DFT results

With r2SCAN+rVV10, we obtain for the potassium vanadium oxide K3V3O8 (P-3m1) a density of 3.33 g/cm3, an energy above the lowest-energy combination of other phases of -18 meV/atom and a cohesive energy of 5.47 eV atom⁻¹.

Calculations on Ba2Ag5Al5 (Cmmm) with DFT-r2SCAN yield a signed spin polarisation of the current (majority +, minority −) of 0.00 %, a min. plasma freq. over all directions of 4.05 eV, a maximum plasma frequency over all directions of 4.51 eV, a resistivity–mean free path product of 19.1 10⁻¹⁶ Ω m², a best-axis resistivity scaling figure of merit ρ0 × λ of 15.9 10⁻¹⁶ Ω m² and a resistivity–mean free path product along the least favorable axis of 22.5 10⁻¹⁶ Ω m².